Calculated properties

According to PBEsol ΔSCF on r2SCAN+rVV10 geometries, a surface Hf atom (bonded to 6 O, and to N of the adsorbate; 1.7 Å below the adsorbate-free surface's top heavy atom; one of 2 alike) beside intact adsorbed Zr(NMe2)4 on hydroxylated m-HfO2(-111) slab with 2.3 singly coordinated and 2.3 bridge-bonded OH groups per nm² of surface (coverage = 0.76/nm2) (remark: its lab check passed, but had no case like this; at best metastable, as a reacted form is lower; less sure for a transition metal in a compound) has a core-level Hf 4f7/2 binding-energy shift (relative to the substrate's own line) of -0.07 eV.